Calculated properties

SrSnO3 (010) [Pnma]/Bi2Al4O9 (001) [Pbam] heterojunction, coincidence cell 4 by r2SCAN+rVV10 with HSE06 band edges → valence offset (film less substrate) -0.237 eV, conduction offset (film less substrate) -0.523 eV
SrF2 (111) [Fm-3m]/BN (110) [F-43m] heterojunction by r2SCAN+rVV10 with HSE06 band edges → valence offset (film less substrate) -3.36 eV, conduction offset (film less substrate) -0.0795 eV
NaCl (110) [Fm-3m]/AlSb (110) [F-43m] heterojunction, coincidence cell 2 by r2SCAN+rVV10 with HSE06 band edges → valence offset (film less substrate) -4.34 eV, conduction offset (film less substrate) 0.788 eV
ZnF2 (100) [P4_2/mnm]/HfSiO4 (110) [I4_1/amd] heterojunction, coincidence cell 2 by r2SCAN+rVV10 with HSE06 band edges → valence offset (film less substrate) -1.35 eV, conduction offset (film less substrate) -2.48 eV